First-principles data

When an isolated Mn atom adsorbed at the B-type ledge of Cu(111) (triangular microfacet geometry) is calculated with transition-state theory on r2SCAN+rVV10 (remark: this method missed its lab check on barriers), the per-path rate constant for hopping along the foot of the step at 25 °C is 6.2e+08 s⁻¹, the per-path rate constant for hopping along the foot of the step at 100 °C is 3.2e+09 s⁻¹, the per-path rate constant for hopping along the foot of the step at 250 °C is 2e+10 s⁻¹ and the per-path rate constant for hopping along the foot of the step at 400 °C is 5.6e+10 s⁻¹.